{"compound": "Cu2O", "space_group": "Pn-3m", "system": "H–Na defect pair (H_i–Na_Cu), charge 0, C1 but nearly Cs symmetry, local vibrational mode: the 2nd highest of 3", "method": "HSE06 at r2SCAN's lattice", "harm. freq. [cm⁻¹]": 790}